Calculated properties

[PBEsol+SOC] Ti-Co-Ni compound TiCoNi [No. 74] (remark: doubtful: it includes the strain energy of another functional's geometry): mixing energy relative to TiCo₂ and TiNi₂ in the Fd3̄m structure = 28.46 meV atom⁻¹